DFT results

[r2SCAN+rVV10//rev-vdW-DF2] the reaction Al(N(CH3)2)2I* → Al(N(CH3)2)2* + I* on Al-terminated θ-CuAl2(001) (remark: this method puts whole depositions too far uphill): energy of reaction with all species adsorbed separately = 0.44 eV
[ωB97M-V//ωB97X-D3(BJ)] the gas-phase silylation AlH(CH3)2 + SiHCl3 → AlH(SiCl3)(CH3) + CH4: κ_Eck at 100 °C for the highest-lying TS = 4, κ_Eck at 200 °C for the highest-lying TS = 2.2, κ_Eck at 300 °C for the highest-lying TS = 1.7, κ_Eck at 400 °C for the highest-lying TS = 1.4
[HSE06 (partly with r2SCAN force constants) + T-matrix and Boltzmann transport] wurtzite GaN, Na(Ga), direction-averaged, defect charge -2, carrier-phonon scattering not included (remark: the same calculation in r2SCAN missed its lab check on dopants that give free carriers; the defect's scattering is probably a little low): 300 K lattice thermal conductivity at a defect density of 1E17 cm-3 = 238 W m-1 K-1, lattice thermal conductivity κ_L (300 K, 1e18 defects/cm³) = 236 W m-1 K-1, lattice thermal conductivity κ_l (300 K, 1e19 defects/cm³) = 217 W m-1 K-1, κ_latt(300 K) at a defect concentration of 1×10²⁰ cm⁻³ = 135 W m-1 K-1, k_L (300 K, defect conc. 1e21 cm⁻³) = 47.7 W m-1 K-1
[r2SCAN ΔSCF on r2SCAN+rVV10 geometries] pristine C54 TiSi2(001), surface Si atom (bonded to 2 Si and 4 Ti, and to B of the adsorbate; 0.1 Å below the adsorbate-free surface's top heavy atom) beside intact adsorbed BCl3, surface coverage 0.64 nm⁻² (remark: its lab check passed, but had no case like this; the thin slab distorts; the surface is metastable, as it has a lower form): Si 2p3/2 XPS peak position on a Fermi-referenced binding-energy scale calibrated with one measured line = 98.92 eV, Si 2p3/2 chemical shift referenced to the substrate's own Si 2p3/2 line = -0.05 eV, Si 2p3/2 initial-state shift vs. the substrate line = -0.10 eV, core-hole screening contribution to the Si 2p3/2 BE shift relative to the substrate signal = 0.05 eV
[r2SCAN+rVV10] O(2×2)/Ru(0001) surface with hcp-site O at 1/4 ML coverage, surface Ru atom (bonded to O and 9 Ru, and to Hf of the adsorbate; 1.2 Å below the adsorbate-free surface's top heavy atom; one of 2 alike) beside the adsorbed product of the step Hf(NMe2)4 → Hf(NMe2)3* + NMe2*, surface coverage 0.99 nm⁻² (remark: the product may have lower forms): length of the Ru–O bond = 2.08 Å, shortest Ru-Ru bond distance = 2.54 Å, Ru-Ru bond length (max) = 2.83 Å, ruthenium–hafnium bond distance to the adsorbate = 2.74 Å
[r2SCAN-D4//ωB97X-D3(BJ)] gaseous C2H2, name: acetylene (remark: this method's mean absolute error is over its lab check's limit): first vertical ionization energy = 11.26 eV
[rev-vdW-DF2] otherwise clean Si(001)-2×1, band of the Si-H stretch of SiH bonded to three Si (one mode per cell) at the reacting site before the step H* + Cl* → HCl(g) (at neighbouring atoms of two dimers in one row (Si-H and Ge-Cl)), 2.4 nm² cell: avg. bond length (stretching bonds) = 1.503 Å
[rev-vdW-DF2 with HSE06 band edges] cubic BAs [F-43m], interstitial Ni, with the pure elements as reservoirs (remark: a lower state may be missing; not checked against measurements): energy of defect formation with the Fermi level at the gap centre = 2.58 eV, ground-state defect charge for E_F − E_V = E_g/2 = 0.00 e
[PBEsol on HSE06 geometries] InGaZnO4 [P2/m], (V(Ga)–H(i)) defect complex, Ga and Zn ordered in rows, charge -1, spin 1/2, about C1 symmetry, nucleus: Zn with 4 O at 1.91 to 2.00 Å, 2.3 Å from the atom with the most spin (remark: this charge is never the stable one; the isotropic part lacks core polarization): ⁶⁷Zn Fermi contact parameter a = -21.1 MHz, ⁶⁷Zn anisotropic hyperfine constant b (A∥ = a + 2b) = 6.24 MHz
[ωB97M-V//ωB97X-D3(BJ)] cleavage of the RuI2–CO bond in gas-phase RuI2(CO) (remark: not checked against measurements): bond dissociation energy D_0 = 1.39 eV
[PBE0-D3(BJ) on r2SCAN+rVV10 geometries] ZrO2 in non-crystalline form, reaction Zr-O + HCl → Zr-Cl + H-O of one molecule with one Zr-O bond, one site chosen for a low-lying TS, d(Zr–O) = 2 Å, ∠Zr–O–Zr = 146°, 6 O on the attacked Zr, 2 Zr on the leaving O (remark: the same calculation in r2SCAN+rVV10 missed its lab check on reaction energies; a learned potential made the glass; other bonds change too; the search is unsure in glasses with a metal; the molecule falls apart with next to no barrier; the attacked bond doesn't fully break): overall reaction energy from the free gas molecule and guest-free glass to the product (negative if downhill) = -0.56 eV
[r2SCAN+rVV10] amorphous Ta2O5 surface bearing 4.7 OH groups per nm², reaction [C4H9O3P]H* + MoCl5 → [C4H9O3P]MoCl4* + HCl at a full inhibitor layer of butylphosphonic acid (bound by BuPO3H2 + OH* → PC4H10O3* + H2O; 4.7 per nm²), lateral cell area: 1.27 nm² (remark: not checked against measurements; one patch of a glass that a learned potential made; the slab has a lower form): ΔE, separated reactants → separated products = 1.39 eV
[PBEsol at r2SCAN's lattice] monoclinic HfO2 [P21/c], (C(O)–Y(Hf)) defect complex, charge 0, at a 3-fold site of O, C1 symmetry, local vibrational mode: the only one (remark: its lab check passed, but had no case like this): harmonic vibrational wavenumber = 893 cm-1
[DFT (PBEsol)] Sc-doped layered hexagonal AlN (16.7% of cation sites, layers held flat), ε_xx = ε_yy = +2% referred to the wurtzite phase's (0001) plane, one SQS realization, Al40Sc8N48 (remark: not checked against measurements): energy relative to the wurtzite film = 157.7 meV per formula unit
[transition-state theory on r2SCAN+rVV10 (no better than guessing on published processes)] Mo(110) (clean) vs. a-SiO2 (4.1 OH nm⁻²), initial uptake of HfCl4 after the inhibitor acetylacetone (enol) (100 Pa; a layer with a one-molecule gap in each cell wherever it stays), precursor supplied at 10 Pa (remark: this method missed its lab check on sticking probabilities; first steps on ideal surfaces, not a film's selectivity; one patch of a glass that a learned potential made; the limits are for a further step that takes 1 s or no time; the slab has a lower form; this approach missed its lab check on selectivity; uptake on Mo(110) may be too low): lower limit of log10 of the uptake-rate ratio Mo(110)/SiO2 at 250 °C = -1.4, lower limit of log10 of the uptake-rate ratio Mo(110)/SiO2 at 350 °C = -3.9, upper limit of log10 of the uptake rate on Mo(110) over that on SiO2 at 250 °C = 0.0, upper limit of log10 of the uptake rate on Mo(110) over that on SiO2 at 350 °C = 0.0
[r2SCAN+rVV10] one Hf atom on a free-standing octahedral (1T) ZrS2 monolayer missing one S atom from its upper face (remark: not checked against measurements; may not be converged; a trap on the path costs more to leave; assumes that the spin changes freely): through-sheet diffusion barrier from above, starting at the landing site = 1.30 eV, activation energy for passing through the sheet from below, starting from the landing site = 1.99 eV
[r2SCAN-D4/SMD//B3LYP-D4] the aqueous cleavage of the Si-Si bond of Si(OH)3-SiH3 (a cluster model of silicon) by water, 1 further explicit water, in pure water, associative path (remark: this method missed its lab check): reactant-complex free energy at 25 °C, referenced to the free reactants = 6.0 kJ/mol, ΔG of the first intermediate (adduct) vs. separated reactants at 25 °C = 62.4 kJ/mol, TS2 free energy referenced to the infinitely separated reactants (Si–Si bond rupture and H transfer, 25 °C) = 107.4 kJ/mol, ΔG(separated reactants → Int2) at 25 °C, with the bond cleaved and a new substituent on the central atom = 90.4 kJ/mol, Gibbs free energy of TS3 (2 H transfers) relative to the separated reactants at 25 °C = 88.2 kJ/mol, product-complex free energy at 25 °C, referenced to the free reactants = -95.1 kJ/mol
[a mean-field microkinetic model on optB88-vdW//rev-vdW-DF2 (worse than guessing on published processes)] thermal ALD of RuSi using [RuCl2(CO)3]2 followed by Si3H8 on Ru/Si-terminated CsCl-type RuSi(110), doses: 10 Pa for 2 s then 100 Pa for 10 s, with 5 s purges (remark: this model missed its lab check; growth from the precursor alone may be false; the model has no sink for the precursor's carbon, so any that stays limits growth; some by-products' volatility is assumed; self-limited growth, off the film's composition, with solid SiC favoured): net areal density of Ru atoms added per cycle at 100 °C = 1.2 atoms/nm², net areal density of Si atoms added per cycle at 100 °C = 1.8 atoms/nm²
[hybrid DFT (HSE06)] an O vacancy holding one H in amorphous In-Ga oxide (In:Ga = 1:1), mean over 3 sites with 2 In + 1 Ga around the site, Fermi level at the conduction band minimum, against ½O2 and ½H2 (remark: a learned potential made the glass; not checked against measurements): energy of formation for charge state +1 = 3.33 eV
[ωB97M(2) with measured sublimation enthalpies and rev-vdW-DF2's formation energy of the solid] the reaction 3 Rh(acac)(CO)2(g) + 8 SiH3Cl(g) → Rh3Si4(s) + 3 CH3CCH(g) + 4 SiCl2(g) + 3 CH2CO(g) + 6 CO(g) + 21/2 H2(g) + 3 H2O(g), acac: acetylacetonate (remark: the same calculation in ωB97M-V missed its lab check): enthalpy of reaction at 298 K = 10.87 eV
[HSE06-D3//r2SCAN+rVV10] atomic H adsorbed on chlorinated α-Al2O3(0001), with 5.1 terminal Cl and 5.1 bridging OH per nm², coverage of 0.73 nm⁻² (remark: not checked against measurements): E_ads (negative for stable adsorption) = -0.07 eV, adsorption energy E_ads, with ½ E(H2) as the adsorbate reference = 2.19 eV
[rev-vdW-DF2//r2SCAN+rVV10] clean Mo(110), reaction MoCl5 → MoCl4* + Cl* at a full inhibitor layer of diethyl disulfide (bound by Et2S2 → 2 C2H5S*; 2.6 per nm²), lateral cell area: 1.54 nm² (remark: not checked against measurements; the inhibitors move aside, over an unknown barrier): energy change of reaction from isolated reactants to adsorbed products = -4.45 eV
[binary-encounter-Bethe (BEB) theory on Hartree-Fock orbitals with an ωB97M-V threshold] gaseous tBuBr, name: tert-butyl bromide (remark: not checked against measurements): peak electron-impact TICS = 14.7 Å², electron energy at the ionization cross section maximum = 70 eV
[DFT (r2SCAN)] Zr3As2 [Pnma], setting with b shortest and a longest: cell length a = 10.589 Å, cell parameter along the b axis = 3.764 Å, c = 10.143 Å